Calculated properties

Compound	System	Functional	Remark	Core-level Hf 4f binding-energy shift (relative to the mean line inside the monoclinic HfO2 without the defect) [eV]
interface model of monoclinic HfO2(001) on a-SiO2	Hf atom (bonded to 6 O at 2.05 to 2.25 Å; 2.2 Å from the defect's centre; 4.1 Å into the monoclinic HfO2 from the interface) at an O vacancy (charge +1; spin moment 1 μB; 5.9 Å into the monoclinic HfO2 from the interface) in a stack	HSE06 ΔSCF	atoms' shifts narrowly missed their lab check; one small model of the interface; the mean of any spin-split line; includes a move of the unpaired electrons, which photoemission may not show; the frozen core made Hf's shifts 21% too large in test molecules	-0.19